Calculated properties

Task: estimate the transition-state theory on rev-vdW-DF2//r2SCAN+rVV10 result for the etch step (*Si)GeH3 + H2O(g) → *SiH + GeH3(OH)(g) (H2O breaking the last Ge-Si back bond) on Si(111), with one H on each top Si atom (1.15 nm² cell) (remark: r2SCAN+rVV10 missed its lab check on barriers).
Answer: common logarithm of the rate in s⁻¹ per empty site for crossing the barrier from the gas at 1 Torr and 25 °C -25.0, common logarithm of the rate in s⁻¹ per empty site for crossing the barrier from the gas at 1 Torr and 250 °C -13.4, common logarithm of the rate in s⁻¹ per empty site for crossing the barrier from the gas at 1 Torr and 600 °C -7.1 and log₁₀ of the surface reaction rate constant k (s⁻¹) from the adsorbed state at 25 °C -18.9

Task: estimate the transition-state theory on rev-vdW-DF2//r2SCAN+rVV10 result for the reaction PH3(g) + Cl* → PH2* + HCl(g) (exchange with a surface group; the two bonds swap partners) at a surface Ge atom next to Ge on Si(001) surface with a 2×1 surface unit cell and Cl termination (surface cell area 2.36 nm²) (remark: not checked against measurements).
Answer: lg(r/s⁻¹) per free surface site, gas → TS, 1 Torr, 400 °C -1.9, lg(r/s⁻¹) per free surface site, gas → TS, 1 Torr, 600 °C -0.9, lg(r/s⁻¹) per free surface site, gas → TS, 1 Torr, 800 °C -0.2 and lg(r/s⁻¹) per free surface site, gas → TS, 1 Torr, 1000 °C 0.3